Task: estimate the r2SCAN+rVV10 result for HfTiNi [Pnma, #62].
Answer: formation energy per atom -0.34 eV atom⁻¹

Task: estimate the r²SCAN result for MgZn₄Se₂Te₃ [R3m, #160].
Answer: directionally averaged hole effective mass (harmonic mean) 0.301 mₑ

Q: What does HSE give for ordered In₀.₇₅Ga₀.₂₅N [Pm3̄m, #221]?
A: The calculated band-gap energy is 0.00 eV.

Task: estimate the MS-PBEl result for MnAl12 [Im-3] (+1.5% uniaxial strain along [111]).
Answer: density of electronic states g(E) within roughly 0.4 eV on either side of the Fermi level 0.277 states/eV per atom

Task: estimate the HSE result for Y₂V₂O₇ [Fd3̄m, #227] ((111)-plane biaxial strain: +1.5%).
Answer: magnetic moment per atom 0.18 μB/atom

Task: estimate the TM result for AlCu₅ [P2/m, #10] (in the NiCu₅ lattice).
Answer: density of electronic states g(E) within roughly 0.2 eV on either side of the Fermi level 0.299 states/eV per atom

Q: What does r²SCAN give for Ge₆Si₅C₅ [Cm, #8] (under an applied pressure of 6 GPa)?
A: The density of electronic states g(E) within roughly 0.4 eV on either side of the Fermi level is 0.199 states/eV per atom.

Task: estimate the GGA-PBEsol result for NaLiNb₂S₄ [P3̄m1, #164].
Answer: bulk modulus K 86 GPa